Simulation summary

According to MACE-MPA-0 (machine-learned potential), Mo3Mn3Ir3Si2Ge [Imm2, #44] has a transverse speed of sound in a polycrystal of 2.872 km/s and an elastic Debye temperature of 400.6 K.
At the GFN1-xTB (tight binding) level, CuAu-type In0.5Ga0.5P (superlattice period 1 + 1) shows a volume of 24 Å³ per atom.
At the HSE12s level, CaMg3Se4 [Cm] shows a calculated band gap of 3.6 eV.
According to HISS, SrEuPt2Ge6 [Amm2, #38] has a calculated band gap of 0.0 eV.
According to rVV10, ordered CaOBr0.75Cl0.25 [Cm, #8] has an energy of formation of -2.3 eV per atom.
At the HSE06+D3(BJ) level, HfSn2S5Se [P3m1] shows a mean electron mass of 0.50 electron masses.
According to r2SCAN, hcp Ag [P63/mmc] (+0.75% shear strain between [11-20] and [0001]) has a lowest optical phonon at the zone centre (negative if imaginary) of 63.85 cm⁻¹.
At the HSE06 level, chalcopyrite AgAlS2 shows a calculated band gap of 3.2 eV. Experiment gives AgAlS2 (I-42d) a band gap of 3.13 eV (chalcopyrite).
According to HSEsol, perovskite KMgF3 (strained +3.38% in shear between [001] and [110]) has a calculated band gap of 9.5 eV.
At the LDA level, BaMg2SeS2 [Immm, #71] (uniaxial strain ε = -3% along [001]) shows an energy relative to the unstrained cell of 6.497 meV/atom and a uniaxial stress, positive in tension of -2.974 GPa.
At the r2SCAN level, Hf3AgCu2 [P4/mmm, #123] shows an energy of formation of 0.0 eV per atom.
At the r2SCAN level, Y2RuAl [P4/mmm] shows an energy of formation of -0.4 eV per atom.
At the PBEsol level, Hf2SnTe3H6 [Cm, #8] shows a density of states within about 0.4 eV of the Fermi level of 0.333 states/eV per atom.
According to PBEsol, MgZrN2 [R-3m, #166] (-1% biaxial strain parallel to (0001)) (remark: without LO-TO splitting) has a top optical phonon of 638 cm⁻¹.
According to HSE06, LiHg2BSe4 [I-4, #82] (-1.5% biaxial strain parallel to (001)) (remark: without LO-TO splitting) has a top optical phonon of 594 cm⁻¹.
According to HSE06, Be2Zn3Se4Te [R3m, #160] (-3% (11-20) biaxial strain, out-of-plane dimension fixed) has a calculated band gap of 2.7 eV.